Simulation summary

Calculations on P replacing N (next to 5 Ta) in Ta$_{5}$MoN$_{6}$ [#157] (substituted fraction x = 1/18) with r2SCAN yield a substitutional energy of 4.22 eV. Calculations on Na replacing Ti in rock-salt titanium carbide (substituted fraction x = 1/16) with r2SCAN yield a substitutional energy of 7.83 eV.